Computed values

aminated monoclinic HfO2(001), with 3.8 bridging NH2 and 3.8 bridging OH per nm², then modified (NH2 replaced by Br: 2.8 per nm²), recoil ejection of Br from the surface, Br atom 0.15 Å below the topmost atom, with 2 Br-Hf bonds to the surface, 5.984 eV recoil along the outward surface normal, 1.06 nm² cell, 0 K, single trajectory by r²SCAN molecular dynamics -> highest force resisting the escape of Br from the surface 1.61 eV/Å, Br height change z − z_0 at the peak restoring force 0.71 Å, polar ejection angle θ as the Br clears the surface 5 deg, parallel kinetic energy E_∥ of Br on clearing the surface 0.02 eV, substrate kinetic energy as the bromine atom escapes from the surface 0.23 eV, maximum substrate atom displacement at the moment of Br escape 0.78 Å